GaN, missing gallium atom, charge 0, spin 3/2, about C3v symmetry, nucleus: Ga with 4 N at 1.95 to 1.96 Å, 3.56 Å from the atom with the most spin, mean of 3 alike / DD-PBE0 on HSE06 geometries / ⁶⁹Ga quadrupole coupling constant: 2.38 MHz / spin density integrated over the atom's Voronoi cell: -0.001 electrons